## cubic TiGdO3 (space group Pm-3m, cubic)
MACE-MPA-0 (machine-learned potential) results
remark: without LO-TO splitting
highest-frequency Γ mode without LO–TO splitting: 614 1/cm

## tetragonal Ti2PbBaO6 (space group P4mm, tetragonal)
PBEsol results
crystal density: 7.031 g/cc
avg. NN distance r_NN: 2.044 Å
length of lattice vector a: 5.559 Å
lattice parameter c: 4.099 Å
average of the 12 shortest interatomic distances from the Ba site: 2.824 Å